Calculated properties

We ran r²SCAN on Ga<sub>5</sub>AgSc<sub>3</sub> [P-62m, #189] and found that its 4p orbital population per Ga atom (occupied states) is 2.5 and its DOS-weighted average of E − E<sub>F</sub> over occupied Ga 4p states is -3.52 eV.
We ran r²SCAN+rVV10 on NpUK<sub>2</sub>S<sub>6</sub> [P2<sub>1</sub>/c, #14] and found that its m<sub>h</sub>* along b is 0.75 m_0, its hole effective mass at 14° from the normal to the ab plane is 0.79 m_0 and its m<sub>h</sub>* (14° from a) is 1.2 m_0.
When Pt<sub>5</sub>YSi [P4/mmm, #123] is calculated with r²SCAN, the resistivity–mean free path product along the worst axis is 35.7 ×10⁻¹⁶ Ω m².
We ran r²SCAN on Mg5Rh6Zn [Immm] and found that its Im ε<sub>inter</sub> at ħω = 3 eV is 9.7 and its Im ε<sub>inter</sub> at ħω = 5 eV is 6.0.
When CdSr<sub>3</sub>Li [Cmcm, #63] is calculated with r²SCAN, the plasma frequency ω<sub>p</sub> is 3.13 eV, the root-mean-square Fermi velocity is 3.72 ×10⁵ m/s, the λ × ρ<sub>0</sub> is 20.5 ×10⁻¹⁶ Ω m², the minimum unscreened plasma frequency is 2.74 eV, the maximum plasma frequency is 3.32 eV and the product of resistivity and electron mean free path along the most favourable axis is 18.4 ×10⁻¹⁶ Ω m².
We ran r²SCAN on BiSn<sub>4</sub>Au<sub>3</sub>Sr<sub>2</sub> [P-4m2, #115] and found that its Im ε<sub>inter</sub> at ħω = 3 eV is 14 and its Im ε<sub>inter</sub> at ħω = 5 eV is 5.3.
When NbWRh6 [P-6m2] is calculated with r²SCAN, the E<sub>form</sub> is -0.43 eV atom⁻¹.
When iridium-193 Mössbauer spectra of Ga<sub>2</sub>Ir<sub>3</sub>W [P4/mmm, #123] is calculated with r²SCAN, the mean IS (vs. metallic Ir) is -0.24 mm/s.